{"compound": "oxygen-vacancy–nitrogen complex near the amorphous SiO2/amorphous InGaZnO4 interface (model no. 2)", "system": "6.6 Å into the a-InGaZnO4 from interface 1", "method": "HSE06 hybrid DFT", "remark": "one site in one model; shallow levels aren't counted; the passivant doesn't stay bonded at the defect; the defect moves or rebonds away from this site; includes a wider rearrangement of the stack; a more oxidized form may be more stable", "stable charge state at the VBM of amorphous InGaZnO4 [e]": 5}
{"compound": "near-interface Zn_Al in an a-Al2O3/a-InGaZnO4 stack", "system": "a-Al2O3 side, 1.3 Å from interface 2, site with 4 O nearest neighbors", "method": "HSE06 hybrid DFT", "remark": "one site in one model; shallow levels aren't counted", "stable charge state at the VBM of amorphous InGaZnO4 [e]": 0.00, "equilibrium charge state at E_F = E_C in a-InGaZnO4 [e]": -1}